Simulation summary

## SiF2CH3 adsorbed on Ru(0001)
rev-vdW-DF2 results
Bader net charge Q_ads: -0.06 e
work-function difference between the surface with and without the adsorbate, one adsorbate per 1.02 nm²: -0.24 eV
maximum harmonic vibrational wavenumber of the adsorbate: 3034 cm^-1

## InMe3 adsorbed on bare α-MoO3(010), molecular adsorption, coverage 0.77 nm⁻²
r2SCAN+rVV10 results
remark: the gap nearly closes, so it's sensitive to the cell and method; at best metastable, as a reacted form is lower in r2SCAN+rVV10
sum of the net atomic Bader charges over the adsorbate: 0.26 e
vacuum-level change caused by the adsorbate: -0.42 eV

## SiBrCl adsorbed on Si-terminated ZrSi2(021) (axes c < a < b)
rev-vdW-DF2 results
remark: some starts fell apart, so it may be short-lived
Bader net charge Q_ads: -0.27 e
work-function difference between the surface with and without the adsorbate, one adsorbate per 0.92 nm²: 0.18 eV
maximum harmonic vibrational wavenumber of the adsorbate: 487 cm^-1

## MoH2 adsorbed on Si-terminated tetragonal MoSi2(112)
rev-vdW-DF2 results
Bader net charge Q_ads: -0.84 e
work-function difference between the surface with and without the adsorbate, one adsorbate per 1.24 nm²: -0.01 eV
maximum harmonic vibrational wavenumber of the adsorbate: 1340 cm^-1

## SiCl4 on O-capped TiN(111), one full O layer on the next layer's N sites, molecular adsorption, coverage 1.08 nm⁻²
r2SCAN+rVV10 results
remark: an idealized termination
sum of the net atomic Bader charges over the adsorbate: 0.02 e
work function change upon adsorption: -0.05 eV

## HBr(ads) on clean Al(111), molecular adsorption, coverage 0.91 nm⁻²
r2SCAN+rVV10 results
remark: at best metastable, as a reacted form is lower in r2SCAN+rVV10; some Bader basins are ill defined
sum of the net atomic Bader charges over the adsorbate: -0.11 e

## B adatom on the Mo(110) surface with an initial Cl areal density of 8.9 nm⁻², 1.12 nm² of surface per periodic cell
rev-vdW-DF2 results
remark: the surface itself rearranges; the layer rearranges into a higher form than its reference, and a lower one may exist; an adsorbed atom has sunk below the surface
Bader net charge Q_ads: -0.86 e
adsorption-induced work function change: 0.55 eV
maximum harmonic vibrational wavenumber of the adsorbate: 666 cm^-1

## benzotriazole adsorbed on bare monoclinic WO3(001), molecular adsorption, coverage 0.92 nm⁻²
r2SCAN+rVV10 results
sum of the net atomic Bader charges over the adsorbate: 0.09 e
vacuum-level change caused by the adsorbate: -1.35 eV

## CH3CHI on the (111) surface of copper
rev-vdW-DF2 results
Bader net charge Q_ads: -0.20 e
work-function difference between the surface with and without the adsorbate, one adsorbate per 0.9 nm²: -0.68 eV
maximum harmonic vibrational wavenumber of the adsorbate: 2987 cm^-1

## SiBrI2 adsorbed on the Si-terminated TiSi(210) surface (b < c < a)
rev-vdW-DF2 results
remark: some starts fell apart, so it may be short-lived
Bader net charge Q_ads: -0.69 e
work-function difference between the surface with and without the adsorbate, one adsorbate per 0.97 nm²: 0.38 eV
maximum harmonic vibrational wavenumber of the adsorbate: 374 cm^-1

## CH4(ads) on clean Rh(111), molecular adsorption, coverage 1.01 nm⁻²
r2SCAN+rVV10 results
sum of the net atomic Bader charges over the adsorbate: -0.01 e
work function change upon adsorption: -0.23 eV

## CH3N(C)CHCO on the (0001) surface of cobalt
rev-vdW-DF2 results
Bader net charge Q_ads: -1.00 e
work-function difference between the surface with and without the adsorbate, one adsorbate per 0.85 nm²: -1.11 eV
maximum harmonic vibrational wavenumber of the adsorbate: 3100 cm^-1

## InMe3 adsorbed on amorphous SiO2 with 2.1 OSiMe3 and 2.1 OH per nm², molecular adsorption, coverage 0.69 nm⁻²
r2SCAN+rVV10 results
remark: distant slab atoms move, so it may depend on the cell's size; one small patch, and a learned potential made the glass; the surface is metastable, as it has a lower form
sum of the net atomic Bader charges over the adsorbate: -0.02 e
vacuum-level change caused by the adsorbate: 0.27 eV

## NH surface species on an Al3Ta(110) slab with aluminum termination
rev-vdW-DF2 results
Bader net charge Q_ads: -1.52 e
work-function difference between the surface with and without the adsorbate, one adsorbate per 1.4 nm²: -0.14 eV
maximum harmonic vibrational wavenumber of the adsorbate: 3443 cm^-1

## TiF adsorbed on the Si-terminated C54-TiSi2(111) surface precovered with 8.8 Si atoms/nm², 1.36 nm² of surface per periodic cell
rev-vdW-DF2 results
Bader net charge Q_ads: 0.80 e
adsorption-induced work function change: 0.25 eV
maximum harmonic vibrational wavenumber of the adsorbate: 681 cm^-1

## benzene adsorbed on fluorinated α-Al2O3(0001), with 15.3 bridging F per nm², molecular adsorption, coverage 0.73 nm⁻²
r2SCAN+rVV10 results
sum of the net atomic Bader charges over the adsorbate: 0.04 e
vacuum-level change caused by the adsorbate: 0.00 eV

## CCCC adsorbed on Si-terminated NbSi2(10-12)
rev-vdW-DF2 results
Bader net charge Q_ads: -4.37 e
work-function difference between the surface with and without the adsorbate, one adsorbate per 1.53 nm²: -0.01 eV
maximum harmonic vibrational wavenumber of the adsorbate: 1166 cm^-1

## TiF4 on the hydroxylated (-111) facet of monoclinic-phase HfO2 bearing both terminal (2.3 nm⁻²) and bridging (2.3 nm⁻²) OH, molecular adsorption, coverage 0.76 nm⁻²
r2SCAN+rVV10 results
remark: distant slab atoms move, so it may depend on the cell's size
sum of the net atomic Bader charges over the adsorbate: -0.26 e
vacuum-level change caused by the adsorbate: 0.35 eV

## SiBr4(ads) on clean Ir(111), molecular adsorption, coverage 0.98 nm⁻²
r2SCAN+rVV10 results
remark: at best metastable, as a reacted form is lower in r2SCAN+rVV10
sum of the net atomic Bader charges over the adsorbate: -0.02 e
work function change upon adsorption: -0.24 eV

## SiH4 adsorbed on the clean IrO2(110) surface, molecular adsorption, coverage 0.83 nm⁻²
r2SCAN+rVV10 results
remark: the thin slab distorts; at best metastable, as a reacted form is lower in r2SCAN+rVV10
sum of the net atomic Bader charges over the adsorbate: 0.36 e
work function change upon adsorption: -0.30 eV

## SiCl2F surface species on a CoSi2(111) slab with silicon termination
rev-vdW-DF2 results
Bader net charge Q_ads: -0.19 e
work-function difference between the surface with and without the adsorbate, one adsorbate per 1.12 nm²: 0.56 eV
maximum harmonic vibrational wavenumber of the adsorbate: 799 cm^-1

## C2H6 adsorbed on fluorinated rutile TiO2(110), with 5.2 terminal F and 5.2 bridging F per nm², coverage 0.87 per nm², intact
r2SCAN+rVV10 results
remark: the surface is metastable, as it has a lower form
sum of the net atomic Bader charges over the adsorbate: 0.02 e
vacuum-level change caused by the adsorbate: -0.07 eV

## atomic H adsorbed on Pt(111), with a quarter layer of O in fcc hollows (2×2), areal density of adsorbates: 0.94 nm⁻²
r2SCAN+rVV10 results
remark: the program warned about an electronic state
sum of the net atomic Bader charges over the adsorbate: 0.03 e
work function change upon adsorption: -0.03 eV
adsorbate spin magnetic moment from Hirshfeld partitioning (absolute value): 0.00 μB

## tBuOH adsorbed on bare NiSi(010), in the setting Pnma, whose b is the shortest axis, molecular adsorption, coverage 0.89 nm⁻²
r2SCAN+rVV10 results
remark: the thin slab distorts; the surface is metastable, as it has a lower form
sum of the net atomic Bader charges over the adsorbate: -0.15 e
work function change upon adsorption: -1.13 eV